## TlMoO4 [No. 65]
HSE06 results
remark: doubtful
calculated band gap: 1.1 eV

## ordered YAs0.2Sb0.8 [No. 139]
vdW-DF3-opt1 results
calculated band gap: 0.0 eV

## lithium persulfide [No. 69]
LDA (VWN) results
calculated band gap: 1.2 eV

## SbAsSSe2 [No. 8]
r2SCAN+D4 results
calculated band gap: 0.6 eV

## ZnAg4Mg2Ba [No. 166], (11-20) face, 11.5 Å thick
HSE06 results
calculated band gap: 0.0 eV

## Ga2S2Te [No. 9], (010) face, 6.9 Å thick
HSEsol results
calculated band gap: 1.9 eV

## V3Mo2Ru [P4/mmm], (110) surface, 4.3 Å film
HSE06 results
calculated band gap: 0.0 eV

## PtMo4Ta5 [No. 123], (101) face, 12.6 Å thick
r2SCAN+SOC results
calculated band gap: 0.0 eV

## layered perovskite Sr2RuO4 [I4/mmm], (001) surface, 6.3 Å film
HSE06 results
calculated band gap: 0.0 eV

## Nb2TiC [No. 194], (10-10) face, 13.3 Å thick
HSE06 results
calculated band gap: 0.0 eV

## In4Mg4Ba5 [No. 12]
HSE06 results
calculated band gap: 0.0 eV

## Bi3K4SbS4Se4 [No. 8]
GW (G0W0@PBEsol) results
calculated band gap: 1.6 eV

## Ba3Ca [P-6m2], (11-20) surface, 8.4 Å film
r2SCAN results
calculated band gap: 0.0 eV

## Hf6VAs2 [P-62m], (10-10) surface, 19.1 Å film
HSE06 results
calculated band gap: 0.0 eV

## In6Ag3Sr2 [No. 189]
HSE06 results
calculated band gap: 0.0 eV

## BaAu2GaAl [P4/nmm], (100) surface, 4.6 Å film
HISS results
calculated band gap: 0.0 eV